First-principles data

Compound	Symmetry	Case	Theory	Magnetic moment per atom [μ_B/atom]
Pd-Pt-Ni compound PdPtNi2	R-3m, no. 166	-	r²SCAN+rVV10	0.6
Sc3PrB4O12	R32, no. 155	-	PBEsol	0.1
K2AgCoF6 (potassium silver cobalt fluoride)	Fm-3m, no. 225	-	LDA	0.3
ReMgSrBaO6	F-43m, no. 216	+1.5% [001] uniaxial strain	r2SCAN	0.1